DFT results

According to r2SCAN, 6H-TlZnF3 has a ρ of 7.48 g/cc, an E_compound − E_competing phases of -5 meV atom⁻¹ and an E_coh of 3.58 eV/atom.